| formula | system | method | remark | mean effective coordination number of Ti | mean bond length of Ti [Å] | mean Bader charge of Ti [e] | mean change in the bond vectors far from the dopants [Å] |
|---|---|---|---|---|---|---|---|
| m-HfO2 (-111) slab in vacuum (P21/c, 6 cation layers) | bare, doped with 1 Ti for Hf per 44 Å² cell, dopants in the middle layers | r²SCAN+rVV10 | not checked against measurements | 5.5 | 2.001 | 2.33 | 0.02 |